r2SCAN+rVV10 run on TlICl2 (R-3m) finished: volume = 30.3 Å³/atom
DFT-PBEsol run on RhLaP (P-6m2) finished: volume = 20.1 Å³/atom